Calculated properties

tetragonal SrZrO3 (I4/mcm) by DFT (r2SCAN) (remark: doubtful: it includes the strain energy of another functional's geometry) -> energy relative to the Pm-3m phase -40.43 meV atom⁻¹
cubic perovskite PbZrO3, started as Pmmm by DFT-PBE (remark: doubtful: it includes the strain energy of another functional's geometry) -> energy relative to the Pm-3m phase -0.02 meV atom⁻¹
rhombohedral YAlO3 (R-3c, No. 167) by DFT-PBE -> energy relative to the Pm-3m phase -107.5 meV atom⁻¹
tetragonal PbSnO3 (I4/m, No. 87) by DFT-PBE -> energy relative to the Pm-3m phase -39.48 meV atom⁻¹
SrTiO3 (P4mm) by DFT-PBE -> energy relative to the Pm-3m phase -1.04 meV atom⁻¹
rhombohedral Sb (R-3m), started as R-3m by r2SCAN+SOC (remark: doubtful: it includes the strain energy of another functional's geometry) -> energy relative to the Pm-3m phase -37.33 meV atom⁻¹
orthorhombic PbHfO3 (Amm2, No. 38) by DFT-PBE -> energy relative to the Pm-3m phase -26.86 meV atom⁻¹
cubic perovskite BaGeO3, started as C2/m by WC -> energy relative to the Pm-3m phase 0.18 meV atom⁻¹
bcc Sn by SevenNet-l3i5 (machine-learned potential) -> energy relative to the Pm-3m phase 11.13 meV atom⁻¹
cubic CaZrO3, started as Cmmm by rigid-ion Morse (force field) -> energy relative to the Pm-3m phase 0.00 meV atom⁻¹
tetragonal SrHfO3 (P4/mbm, No. 127) by SCAN (remark: doubtful: it includes the strain energy of another functional's geometry) -> energy relative to the Pm-3m phase -17.95 meV atom⁻¹
SrSnO3 (Imma) by DFT-PBEsol -> energy relative to the Pm-3m phase -42.94 meV atom⁻¹